DFT results

monoclinic F1 O2 Ti2 (C2/c) by r²SCAN+U -> energy of formation -3.02 eV per atom
orthorhombic Mo1 Se4 Tl2 (Pnma) by r²SCAN+rVV10 -> energy of formation -0.44 eV per atom
trigonal Ba2 Ce2 Mg2 N5 (P-3m1) by GGA-PBEsol -> energy of formation -0.99 eV per atom
monoclinic Pd2 S1 Se3 (P2_1) by r²SCAN+rVV10 -> energy of formation -0.31 eV per atom